Simulation summary

Calculations on an O vacancy with added SH near the interface of amorphous SiO2 on amorphous InGaZnO4 (1.3 Å into the amorphous InGaZnO4 from interface 1) with HISS (remark: one site in one model; the glass itself may hold the carrier; the passivant doesn't stay bonded at the defect; includes a wider rearrangement of the stack; an unsure charge correction; the same calculation in HSE06 missed its lab check) yield a transition level above valence band of amorphous InGaZnO4 (+6/+5) of 0.82 eV.
With r2SCAN, we obtain for an In atom (bonded to 6 O; 3.11 Å from the defect) at interstitial H (charge -1; as H on metal; nearest metals In at 1.9 Å, In at 1.9 Å, In at 2.5 Å, In at 3.1 Å and In at 3.4 Å) in indium zinc oxide (amorphous, 2 In per 1 Zn) (remark: not checked against measurements; a learned potential made the glass; the structure isn't a minimum in HSE06; usually not the lowest form at this charge; includes a lasting rearrangement of the glass; without the cell's charged background, about 0.2 eV higher per unit of positive charge; with the core hole its sign may differ) an initial-state In 1s binding-energy shift (relative to its element's mean in the defect-free film) of -0.15 eV and an initial-state In 1s binding-energy shift (relative to the same atom without the defect) of 0.07 eV.